Crystal  Space group  Theory  Remark  Formation energy per atom [eV/atom]
yttrium oxide bromide  #166  r2SCAN+D3(BJ)  -  -3.4
YAgSe2  #113  WC  doubtful: it includes the strain energy of another functional's geometry  -1.2